Calculated properties

Task: estimate the HSE06@PBE result for Al3GaP4 in P-43m (-0.75% uniaxial strain along [001]).
Answer: theoretical E_g (direct) 2.238 eV

Task: estimate the HSE03 result for Mg₅Se₂Te₃ in C2/m, monoclinic.
Answer: theoretical E_g (direct) 1.454 eV